Q: What does HSE give for Ti<sub>2</sub>Te<sub>3</sub> (R-3) (+1.5% biaxial strain in the (10-10) plane)?
A: The calculated VBM–CBM gap is 0.00 eV.

Task: estimate the r2SCAN+rVV10 result for MgMnPd<sub>6</sub> (I4mm).
Answer: calculated VBM–CBM gap 0.00 eV

Q: What does GGA-PBEsol give for LaCoIr (Imma)?
A: The average DOS within approximately ±0.2 eV of the Fermi level is 1.076 states/eV per atom.

Q: What does WC give for IrPt<sub>2</sub>PdSi<sub>4</sub> (Pm) (+2% biaxial strain in the (010) plane)?
A: The average DOS within approximately ±0.2 eV of the Fermi level is 0.231 states/eV per atom.

Task: estimate the r2SCAN+D3(BJ) result for HfOI<sub>2</sub> (R3m).
Answer: strong-absorption edge at α = 10 × 10⁴ cm⁻¹ 2.976 eV, reflectance R at λ = 589 nm 23.66 %, optical constant n at 589 nm 2.889, imaginary refractive index (589 nm) 0.120, optical constant n at 193 nm 2.126 and imaginary refractive index (193 nm) 1.352

Q: What does r²SCAN give for CdMoN<sub>2</sub> (P6<sub>3</sub>mc)?
A: The V/N is 12.0 Å³/atom.

Task: estimate the SevenNet-0 (machine-learned potential) result for UAuSb2 (P4/nmm) (+1% biaxial strain in the (001) plane).
Answer: energy relative to the unstrained structure 1.213 meV per atom and average in-plane stress (tensile positive) 0.813 GPa

Task: estimate the GGA-PBEsol result for NbCoSi (F-43m) (remark: without LO-TO splitting).
Answer: maximum zone-center phonon frequency (no LO-TO splitting) 339 cm-1

Task: estimate the r2SCAN+D3(BJ) result for C<sub>10</sub>H<sub>12</sub>P<sub>2</sub>O<sub>4</sub> (P-1).
Answer: electron band mass 1.55 m_e

Task: estimate the rev-vdW-DF2 result for AsN<sub>9</sub> (R-3).
Answer: electron band mass 2.29 m_e

Q: What does GGA-PBEsol give for Nb4InSnC2 (P-6m2)?
A: The average DOS within approximately ±0.2 eV of the Fermi level is 0.481 states/eV per atom, the isotropic shear modulus μ (Hill approximation) is 93.81 GPa, the polycrystalline Young's modulus (Hill) is 238.2 GPa, the single-crystal elastic constant C11 is 285.2 GPa, the single-crystal elastic constant C12 is 97.64 GPa and the single-crystal elastic constant C13 is 128.2 GPa.

Q: What does LDA give for MgLa<sub>3</sub>O (Pm-3m) (at 1 GPa)?
A: The calculated VBM–CBM gap is 0.00 eV.

Task: estimate the HSE result for CdHgZn<sub>2</sub>Te<sub>4</sub> (Amm2) (Cm order with 46% unlike pairs).
Answer: calculated VBM–CBM gap 1.25 eV

Task: estimate the GGA-PBEsol result for indium disilicate (P2<sub>1</sub>/c).
Answer: E<sub>f</sub> -2.35 eV per atom

Task: estimate the BEEF-vdW result for Mn<sub>3</sub>Fe<sub>2</sub>Co<sub>2</sub> (R3m) (+0.5% biaxial strain in the (0001) plane).
Answer: average DOS within approximately ±0.2 eV of the Fermi level 1.560 states/eV per atom

Task: estimate the PET-OMat-S (machine-learned potential) result for EuCd (Pnma).
Answer: isotropic shear modulus μ (Hill approximation) 8.63 GPa, polycrystalline Young's modulus (Hill) 23.29 GPa, Poisson's ratio ν<sub>H</sub> in the Hill approximation 0.349, polycrystalline longitudinal elastic wave velocity v<sub>l</sub> 2.342 km s⁻¹, aggregate shear-wave velocity V<sub>S</sub> 1.129 km s⁻¹ and Debye temperature from elastic constants 118.5 K

Q: What does HSE give for LiLuO<sub>2</sub> (I4<sub>1</sub>/amd)?
A: The V/N is 12.1 Å³/atom.

Task: estimate the SevenNet-0+D3(BJ) (machine-learned potential) result for Be<sub>2</sub>CuScTe<sub>4</sub> (Ama2).
Answer: aggregate shear-wave velocity V<sub>S</sub> 1.382 km s⁻¹ and Debye temperature from elastic constants 158.3 K

Q: What does HSE give for Mg2Be2Zn3S7 (Cm)?
A: The calculated E<sub>g</sub>^dir is 4.155 eV.

Q: What does PET-OMat-S (machine-learned potential) give for Mo7Al (Fm-3m)?
A: The minimum optical phonon frequency ω<sub>min</sub> at the Γ point (imaginary modes negative) is 65.21 cm-1.

Q: What does EAM (force field) give for Co<sub>4</sub>Ag<sub>3</sub> (I4/mmm)?
A: The isotropic shear modulus μ (Hill approximation) is 47.80 GPa, the polycrystalline Young's modulus (Hill) is 129.0 GPa, the single-crystal elastic constant C11 is 221.7 GPa, the single-crystal elastic constant C12 is 86.91 GPa, the single-crystal elastic constant C13 is 128.1 GPa and the single-crystal elastic constant C33 is 158.1 GPa.

Task: estimate the r²SCAN result for Pb<sub>5</sub>CdS<sub>6</sub> (P-3m1) (at 2 GPa).
Answer: V/N 24.7 Å³/atom

Task: estimate the GGA-PBEsol result for TaCoAg (Cmcm) (-1.6% uniaxial strain along [010]).
Answer: V/N 14.8 Å³/atom

Task: estimate the GW (G0W0 from PBEsol) result for V<sub>2</sub>AuAl (I4/mmm).
Answer: average DOS within approximately ±0.2 eV of the Fermi level 0.614 states/eV per atom

Task: estimate the RS-DDH result for Cs<sub>2</sub>Hg<sub>2</sub>Br<sub>2</sub>I<sub>3</sub>Cl (Pm) (+0.8% uniaxial strain along [001]).
Answer: calculated VBM–CBM gap 4.08 eV

Task: estimate the rMS-RPBEl result for cubic perovskite BaNbO<sub>3</sub> (Pm-3m) (-1% biaxial strain in the (110) plane).
Answer: calculated VBM–CBM gap 0.00 eV

Q: What does LDA give for MoCo (R-3m) (remark: not the ground state)?
A: The average DOS within approximately ±0.2 eV of the Fermi level is 1.170 states/eV per atom, the avg. Fermi velocity v<sub>F</sub> is 4.420 10⁵ m/s and the largest on-site spin moment is 0.000 μ_B.

Q: What does vdW-DF2 give for CdHg<sub>3</sub>S<sub>4</sub> (R3m)?
A: The V/N is 29.3 Å³/atom.

Q: What does rev-vdW-DF2 give for Hf<sub>3</sub>S<sub>5</sub>Se (Cm)?
A: The E<sub>f</sub> is -1.66 eV per atom.

Q: What does r²SCAN give for C<sub>10</sub>H<sub>8</sub>Cl<sub>2</sub>CuI<sub>2</sub>N<sub>2</sub> (P-1) (+1.5% uniaxial strain along [100], other dimensions held)?
A: The hole effective mass (harmonic mean over directions) is 1.959 m_e and the largest on-site spin moment is 0.595 μ_B.

Q: What does OFR2 give for Pb<sub>2</sub>RuTaO<sub>6</sub> (P4/mmm) (-2% biaxial strain in the (110) plane)?
A: The calculated VBM–CBM gap is 0.00 eV.

Q: What does HSE give for V<sub>10</sub>Os (C2/m)?
A: The calculated VBM–CBM gap is 0.00 eV.